When Al9Ir3Sr2 [C2/c, No. 15] is calculated with DFT (r2SCAN), the resistivity times mean free path along worst axis is 54.5 ×10⁻¹⁶ Ω m².